First-principles data

At the r²SCAN+rVV10 level, MoF6 adsorbed on a full inhibitor layer of ethanol (bound by EtOH + OH* → C2H5O* + H2O; 3.4 per nm²), less one molecule per cell, on a-SiO2 with a surface OH coverage of 4.1 per nm² (1.45 nm² surface unit cell) (remark: not checked against measurements; one patch of a glass that a learned potential made; the slab has a lower form) shows an E_ads of the molecule (negative = bound) of -0.36 eV. According to optB88-vdW//r²SCAN+rVV10, tetrakis(dimethylamido)hafnium adsorbed on a-Si3N4 (F: 4.3 nm⁻², NH: 4.3 nm⁻²) (1.16 nm² surface unit cell) (remark: not checked against measurements; one patch of a glass that a learned potential made; the slab has a lower form) has an E_ads of the molecule (negative = bound) of -1.49 eV. At the optB88-vdW//r²SCAN+rVV10 level, SiH2I2 adsorbed on a full inhibitor layer of aniline (bound by aniline → C6H6N* + ½ H2; 2.0 per nm²) on clean W(110) surface (1.48 nm² surface unit cell) (remark: not checked against measurements) shows an E_ads of the molecule (negative = bound) of -2.83 eV. According to r²SCAN+rVV10, isopropoxodimethylaluminium adsorbed on a full inhibitor layer of butanethiol (bound by BuSH → C4H9S* + ½ H2; 6.1 per nm²), less one molecule per cell, on bare Cu(111) (1.48 nm² cell) (remark: not checked against measurements; the inhibitors move aside, over an unknown barrier) has an E_ads of the molecule (negative = bound) of -0.90 eV. At the optB88-vdW//r²SCAN+rVV10 level, (cyclopentadienyl)tris(dimethylamido)hafnium adsorbed on a full inhibitor layer of 1-hexyne (bound by BuCCH → C6H9* + ½ H2; 6.3 per nm²) on clean Ru(0001) surface (1.57 nm² surface unit cell) (remark: not checked against measurements) shows an E_ads of the molecule (negative = bound) of -0.81 eV. At the HSE06-D3(BJ)//r²SCAN+rVV10 level, tetrakis(dimethylamido)hafnium adsorbed on a full inhibitor layer of aniline (bound by aniline + OH* → C6H6N* + H2O; 4.2 per nm²), less one molecule per cell, on a-HfO2 with a surface OH coverage of 6.7 per nm² (1.19 nm² surface unit cell) (remark: not checked against measurements; one patch of a glass that a learned potential made) shows an E_ads of the molecule (negative = bound) of -1.01 eV. According to rev-vdW-DF2//r²SCAN+rVV10, MoO2Cl2 adsorbed on a full inhibitor layer of 1-octanethiol (bound by OctSH + OH* → C8H17S* + H2O; 4.5 per nm²) on a-Al2O3 with a surface OH coverage of 7.2 per nm² (1.11 nm² surface unit cell) (remark: not checked against measurements; one patch of a glass that a learned potential made; the slab has a lower form) has an E_ads of the molecule (negative = bound) of -0.32 eV. According to r²SCAN+rVV10, SiH3(NSi2H6) adsorbed on bare (100) face of TiN (1.16 nm² surface unit cell) (remark: not checked against measurements) has an E_ads of the molecule (negative = bound) of -1.90 eV.